Calculated properties

compound  symmetry  system  functional  result
Ca1 Rh2 Sn2  No. 129  -  r²SCAN  calculated band gap 0.00 eV
NaY(PO4)F  C2/m  -  r²SCAN+U ΔSCF, scaled to measurement  estimated energy of Ce³⁺'s lowest 4f-5d absorption 4.00 eV
Be4 Mn1 Ti1  No. 216  -  r²SCAN  bulk modulus 127 GPa
B1 Ge1 Ta4(112) surface  No. 125  -  r²SCAN  surface energy 2.74 J/m2
ZrAuIn  P-62m  -  r²SCAN+rVV10  density 10.93 g/cm³; energy above competing phases 81 meV/atom; cohesive energy 4.67 eV/atom; states at Fermi level 0.35 per eV per atom
Ho3 Se2 Sn1  No. 164  -  r²SCAN+rVV10  volume 25.1 Å³/atom
Co1 F6 Sn1(01-12) surface  No. 148  -  r²SCAN+rVV10  semilocal electron affinity 5.43 eV; semilocal ionisation energy 7.34 eV
As1 Se2 Te1  No. 1  -  G0W0 from r²SCAN (with r²SCAN's spin-orbit coupling added)  calculated least direct gap by G0W0 with spin-orbit coupling 1.86 eV; calculated excess of the least direct gap over the band gap by G0W0 with spin-orbit coupling 0.30 eV
Co4 Ni5  No. 139  -  r²SCAN  net magnetic moment 1.21 μB/atom
Ge2 In1 Y2  No. 65  -  r²SCAN  density 6.20 g/cm³; energy above competing phases 77 meV/atom; cohesive energy 4.41 eV/atom; states at Fermi level 0.36 per eV per atom
BaZnAsF  P4/nmm  -  HSE06 with spin-orbit coupling where it matters, at 300 K  density-of-states mass of the holes in HSE06 1.19 mₑ
beta-Sn  -  -  HSE  net magnetic moment 0.00 μB/atom
Al1 Na1 O8 W2  No. 13  -  r²SCAN+U  volume 11.2 Å³/atom
O16 Sn1 Ti7  No. 1  -  r²SCANh  volume 10.9 Å³/atom
chalcopyrite-type CuInTe₂(110) surface  -  -  HSE06, as a correction to r²SCAN+rVV10  ionisation energy by HSE06 5.15 eV; electron affinity by HSE06 at the most stable face 3.94 eV
Ag1 In1 O4 Zn2(110) surface  No. 121  -  r²SCAN  surface energy 0.88 J/m2
CuAu-ordered In₀.₅Ga₀.₅Sb  No. 115  zinc-on-gallium substitution  derived from HSE06, and from a hydrogen-like model (on r²SCAN+rVV10's band mass), and from the study of a defect (r²SCAN+rVV10, against HSE06's band edges)  formation energy of ionised Zn at the valence-band top 0.16 eV
Heusler Co₂TaAl(110) surface  -  -  r²SCAN  work function 4.63 eV
Ge1 Se1 Ti1  No. 129  -  r²SCAN  volume 17.1 Å³/atom
C2 Mg1 O6 Sr1  No. 167  -  r²SCAN  shear modulus 32 GPa; Young's modulus 86 GPa
HfCo4Al  F-43m  -  r²SCAN  formation energy -0.28 eV/atom
Al7 O24 Sb1 Y8  No. 2  -  r²SCAN0  formation energy -3.47 eV/atom
Ga5As3Te3  Cm  -  HSE  calculated band gap 0.86 eV
K3Cu2Br6  I4/mmm  -  r²SCAN  shear modulus 9 GPa; Young's modulus 23 GPa